Calculated properties

formula; case; method; remark; result
a-SiO2 with an OH site density of 4.1 sites/nm²; "reaction [C4H12NSi]* + Ru(dmbd)(CO)3 → [C4H12NSi]Ru(dmbd)(CO)2* + CO (Ru(dmbd)(CO)3 = tricarbonyl(2,3-dimethylbutadiene)ruthenium) at a full inhibitor layer of bis(dimethylamino)dimethylsilane (bound by SiMe2(NMe2)2 + H* → SiC4H12N* + C2H7N; 2.1 per nm²), less one molecule per cell,, 10 Pa gas pressure, 1.45 nm² cell"; transition-state theory on rev-vdW-DF2//r2SCAN+rVV10; "not checked against measurements; a higher saddle may lie on the way; an unconfirmed saddle; one patch of a glass that a learned potential made; the reference layer relaxed to a lower form; the slab has a lower form; with estimated vibrations"; "Arrhenius activation energy of the reaction from the adsorbed state at 250 °C 1.88 eV; base-10 logarithm of the unimolecular rate constant from the adsorbed state in s⁻¹ at 250 °C -7.1; log10(k_−1/s⁻¹) for the reverse step at 250 °C 7.9; log10 of the reaction probability per impingement at T = 250 °C -21.3"
clean Cu(111); "reaction Ru(EtCp)2 → C14H17Ru* + H* (by C-H scission; Ru(EtCp)2 = bis(ethylcyclopentadienyl)ruthenium) at a full inhibitor layer of CF3COOH (bound by CF3COOH → C2O2F3* + ½ H2; 6.1 per nm²), less one molecule per cell,, 10 Pa gas pressure, 1.48 nm² cell"; transition-state theory on rev-vdW-DF2//r2SCAN+rVV10; "not checked against measurements; the adsorbed precursor is ionized, so this holds only at about one per cell; with estimated vibrations"; "Arrhenius activation energy of the reaction from the adsorbed state at 250 °C 1.45 eV; base-10 logarithm of the unimolecular rate constant from the adsorbed state in s⁻¹ at 250 °C -0.1"
clean W(110); "reaction Mo(PhEt)2 → C16H19Mo* + H* (by C-H scission; Mo(PhEt)2 = bis(ethylbenzene)molybdenum) at a full inhibitor layer of aniline (bound by aniline → C6H6N* + ½ H2; 2.0 per nm²), 10 Pa gas pressure, 1.48 nm² cell"; transition-state theory on optB88-vdW//r2SCAN+rVV10; "not checked against measurements; with estimated vibrations"; "Arrhenius activation energy of the reaction from the adsorbed state at 250 °C 0.14 eV; base-10 logarithm of the unimolecular rate constant from the adsorbed state in s⁻¹ at 250 °C 10.3; log10(k_−1/s⁻¹) for the reverse step at 250 °C 6.9"
a-Al2O3 with an OH site density of 7.2 sites/nm²; reaction O-H* + CoCp(CO)2 → O-Co(CO)2* + CpH (CoCp(CO)2 = dicarbonyl(cyclopentadienyl)cobalt), 10 Pa gas pressure, 1.11 nm² cell; transition-state theory on r2SCAN+rVV10; "this method missed its lab check on sticking probabilities; includes a surface proton's move; one patch of a glass that a learned potential made; the slab has a lower form"; "Arrhenius activation energy of the reaction from the adsorbed state at 250 °C 1.39 eV; log10 of the frequency factor for reaction of the adsorbed molecule in s⁻¹ at 250 °C 12.9; base-10 logarithm of the unimolecular rate constant from the adsorbed state in s⁻¹ at 250 °C -0.6"
bare Mo(110); "reaction Ru(EtCp)2 → C14H17Ru* + H* (by C-H scission; Ru(EtCp)2 = bis(ethylcyclopentadienyl)ruthenium) at a full inhibitor layer of (dimethylamino)trimethylsilane (bound by SiMe3(NMe2) → SiC5H14N* + ½ H2; 2.0 per nm²), 1.54 nm² cell, gas at 10 Pa"; transition-state theory on optB88-vdW//r2SCAN+rVV10; "not checked against measurements; the inhibitors move aside, over an unknown barrier; with estimated vibrations"; "Arrhenius activation energy of the reaction from the adsorbed state at 250 °C 1.23 eV; base-10 logarithm of the unimolecular rate constant from the adsorbed state in s⁻¹ at 250 °C 1.1; log10(k_−1/s⁻¹) for the reverse step at 250 °C 3.3; log10 of the reaction probability per impingement at T = 250 °C -9.1"
amorphous Si3N4 with surface densities of 4.3 NH2 and 4.3 NH per nm²; "reaction C6H4N3* + H2O → benzotriazole + OH* at a full inhibitor layer of benzotriazole (bound by benzotriazole + NH2* → C6H4N3* + NH3; 3.4 per nm²), 10 Pa gas pressure, 1.16 nm² cell"; transition-state theory on rev-vdW-DF2//r2SCAN+rVV10; "r2SCAN+rVV10 missed its lab check on layers' densities and losses; its edge-sharing tetrahedra may be unusually reactive; one patch of a glass that a learned potential made; the saddle covers only part of the step; the slab has a lower form; the top comes before the co-reactant splits"; "Arrhenius activation energy of the reaction from the adsorbed state at 250 °C 1.69 eV; base-10 logarithm of the unimolecular rate constant from the adsorbed state in s⁻¹ at 250 °C -5.1; log10(k_−1/s⁻¹) for the reverse step at 250 °C -5.4; log10 of the reaction probability per impingement at T = 250 °C -16.4"
Cu2O(100) surface bearing 5.6 bridging OH groups per nm², representing the native oxide of copper; reaction Mo(C6H6)2 → Mo(C6H6)* + C6H6, 10 Pa gas pressure, 1.43 nm² cell; transition-state theory on r2SCAN+rVV10; "this method missed its lab check on sticking probabilities; a higher saddle may lie on the way; a lower path may exist; an unconfirmed saddle; its electronic state is in doubt; with estimated vibrations"; "Arrhenius activation energy of the reaction from the adsorbed state at 250 °C 1.67 eV; log10 of the frequency factor for reaction of the adsorbed molecule in s⁻¹ at 250 °C 13.6; base-10 logarithm of the unimolecular rate constant from the adsorbed state in s⁻¹ at 250 °C -2.6"
amorphous HfO2 with 6.7 OH per nm²; "reaction C4H10O3P* + H2 → BuPO3H2 + H* at a full inhibitor layer of butylphosphonic acid (bound by BuPO3H2 + OH* → PC4H10O3* + H2O; 3.3 per nm²), 1.19 nm² cell, gas at 10 Pa"; transition-state theory on optB88-vdW//r2SCAN+rVV10; "r2SCAN+rVV10 missed its lab check on layers' densities and losses; one patch of a glass that a learned potential made"; "Arrhenius activation energy of the reaction from the adsorbed state at 250 °C 1.99 eV; base-10 logarithm of the unimolecular rate constant from the adsorbed state in s⁻¹ at 250 °C -10.7; log10 of the reaction probability per impingement at T = 250 °C -31.6"